Task: estimate the PBEsol ΔSCF on r²SCAN geometries result for a defect pair of a substitutional tin impurity at the hafnium site and a substitutional sulfur impurity at the oxygen site (SnHf–SO) in m-hafnium oxide (charge 0, on the O site with 3 Hf at 2.04 to 2.14 Å, atom: Sn with 5 O at 2.01 to 2.20 Å and 1 S at 2.31 Å, part of the defect) (remark: such values missed their lab check, which had only other elements).
Answer: ΔEB(Sn 3d) relative to Sn_Hf (q = 0) -0.22 eV

Q: What does PBEsol on HSE06 geometries give for a defect pair of a vacancy on the oxygen sublattice and a substitutional calcium impurity at the aluminum site (VO–CaAl) in α-alumina in R-3c (charge state 0, total spin 1/2, approximate point group C1)?
A: The spin population summed over all Al atoms is 0.52 electrons, the spin population summed over all Ca atoms is 0.18 electrons and the spin population summed over all O atoms is 0.30 electrons.

Task: estimate the harmonic transition-state theory on r²SCAN+rVV10//rev-vdW-DF2 result for the reaction Mo((CH3)3CN)2(N(CH3)2)2* → Mo((CH3)3CN)2(N(CH3)2)* + N(CH3)2* on Mo(321) precovered with 3.0 N(CH3)2 per nm² (supercell area of 1.67 nm²) (remark: the same calculation in rev-vdW-DF2 missed its lab check on clean surfaces' barriers; the program warned about an electronic state; an adsorbed state may be short-lived; may be too fast, as any rise to the separated fragments isn't counted).
Answer: lg(k_fwd/s⁻¹) at 200 °C 0.7, lg(k_fwd/s⁻¹) at 300 °C 1.6 and lg(k_fwd/s⁻¹) at 400 °C 2.2

Q: What does HSE06-D3(BJ)//r²SCAN+rVV10 give for the reaction O-Fe(C5H5)* + O3 → O-Fe(C5H5O3)* (oxidant's insertion; following O-H* + FeCp2 → O-Fe(C5H5)* + CpH; the grafted Fe is bonded to one O and one OH of the surface) on α-cristobalite SiO2(101) with 4.9 single silanols per nm² (1.63 nm² cell) (remark: not checked against measurements; a barrierless path may exist; one determinant describes ozone poorly)?
A: The Ea from an intermediate is 0.30 eV, the ETS relative to separated reactants is -0.26 eV and the Ea,rev is 0.99 eV.

Q: What does ωB97X-D3(BJ) give for gaseous RhH(SiCl3)Cp(CO)?
A: The total dipole moment is 5.15 D.

Task: estimate the RPBE//r²SCAN+rVV10 result for the etch step (*Ge)Ge(OH)3 + H2O(g) → *GeH + Ge(OH)4(g) (H2O breaking the last Ge-Ge back bond) on H-covered Ge(111) with one adatom bound to each topmost Ge (cell area 1.25 nm²) (remark: r2SCAN+rVV10 missed its lab check on barriers).
Answer: forward barrier from the adsorbed state 1.68 eV, TS energy relative to isolated reactants 1.48 eV and energy barrier for the back reaction from the adsorbed product complex 1.19 eV

Task: estimate the HSE06 result for Fe on Al's site in wurtzite AlN in P63mc (charge +1, spin 2, about C3v symmetry, nucleus: Fe with 4 N at 1.89 to 1.91 Å, part of the defect and with the most spin).
Answer: Voronoi spin population of the atom 3.700 electrons, s-orbital spin population in the atom's PAW sphere 0.020 electrons, Np↑ − Np↓ in the atom's PAW sphere 0.063 electrons and d contribution to the site's PAW-sphere spin magnetisation 3.537 electrons

Task: estimate the GGA-PBEsol result for the band of the antisymmetric C-H stretch of CH3 bonded to C (2 modes per cell) at the reacting site after the step N-H* + Si(nPr)(OMe)3 → N-Si(nPr)(OMe)2* + MeOH on β-Si3N4(0001) with 6.0 NH2 and 6.0 NH per nm² (1.5 nm² cell) (remark: such values missed their lab check in r2SCAN+rVV10; the product may have lower forms).
Answer: harmonic band position averaged over modes with intensities as weights 3013 cm-1

Task: estimate the rev-vdW-DF2 result for the reaction Ru(dmbd)(CO)3* → Ru(CH3C(CH2)C(CH2)CH2)(CO)3* + H* on Ru(10-15) (dmbd: 2,3-dimethylbutadiene) (remark: it probably has a faster way to split).
Answer: length of the breaking C-H bond in the transition state 1.47 Å, magnitude of the TS imaginary frequency with the slab atoms held fixed 895 cm-1, net Bader charge on the adsorbate in the activated complex -1.27 e and ZPE difference between transition state and initial state -0.14 eV

Q: What does HSE06 give for a defect pair of a substitutional germanium impurity at the gallium site and a substitutional carbon impurity at the oxygen site (GeGa–CO) in monoclinic gallium oxide (charge 0, spin 1/2, on the Ga site with 4 O at a mean 1.84 Å and the O site with 3 Ga at a mean 1.87 Å, about C1 symmetry, nucleus: O with 3 Ga at 1.85 to 1.94 Å, 2.75 Å from the atom with the most spin)?
A: The Np↑ − Np↓ in the atom's PAW sphere is 0.035 electrons.

Task: estimate the rev-vdW-DF2 result for acac* + N2H4* → Hacac* + NH2NH* on Ir(100) (Hacac: acetylacetone (enol), acac: acetylacetonate) (remark: this method missed its lab check; the barrier may be too low, as DFT didn't follow the whole path).
Answer: activation barrier with respect to the separately adsorbed reactants 0.82 eV

Q: What does ωB97M-V//ωB97X-D3(BJ) give for the gas-phase silylation MoBr4 + Si2Cl6 → Mo(SiCl3)Br3 + SiBrCl3 (remark: not checked against measurements)?
A: The enthalpy of reaction at 298 K is -12.0 kJ/mol, the reaction Gibbs free energy (T = 100 °C, p = 1 bar) is -15.3 kJ/mol, the reaction Gibbs free energy (T = 200 °C, p = 1 bar) is -16.5 kJ/mol, the reaction Gibbs free energy (T = 300 °C, p = 1 bar) is -17.7 kJ/mol and the reaction Gibbs free energy (T = 400 °C, p = 1 bar) is -19.0 kJ/mol.

Q: What does r²SCAN give for a substitutional phosphorus impurity at the oxygen site (PO) in monoclinic zirconia (Wyckoff 4e, neighbour shell 3 × Zr + 1 × O, d_avg = 2.21 Å)?
A: The closest phosphorus–oxygen distance, charge state +7 is 1.58 Å and the off-center distance of the P dopant, charge state +7 is 2.31 Å.

Task: estimate the HSE06 result for a defect pair of a substitutional magnesium impurity at the gallium site and a substitutional boron impurity at the gallium site (MgGa–BGa) in wurtzite gallium nitride in P6_3mc (minimum-energy configuration at every charge state) (remark: not checked against measurements).
Answer: P_min (q = -1, EF at VBM), lowest principal value of the elastic dipole tensor Pij (P > 0 for expansion) -14.6 eV, middle eigenvalue of the elastic dipole tensor, charge state -1, EF at the valence band maximum (positive for lattice expansion) -12.4 eV and maximum eigenvalue of the elastic dipole tensor Pij for q = -1 and EF = E_VBM (positive = expansive) -11.9 eV

Q: What does ωB97M-V/SMD//B3LYP-D4 give for Si-H bond oxidation by H2O2 together with HF in water, with the Si(SiH3)(OH)2-H cluster representing silicon (microsolvated by 3 additional waters, 1 M etchant with its components preassociated, oxidation via a stepwise route) (remark: this method missed its lab check; probably too high, as this functional overestimates saddles with a long O-O bond)?
A: The electronic energy of the second transition state relative to the separated reactants (H-O forms, Si-H breaks, O-O breaks and 2 H transfers) is 63.4 kJ/mol.

Task: estimate the GGA-PBEsol result for perovskite-type BaZrO3 in which hafnium replaces 4 of the zirconium atoms in 8 formula units (single stress-free SQS cell, P2/m) (remark: not checked against measurements; its symmetry isn't settled).
Answer: lowest zone-center optical phonon frequency of the 40-atom cell without LO-TO splitting 17 cm-1 and max. optical phonon freq. at Γ (40-atom cell, no NAC) 804 cm-1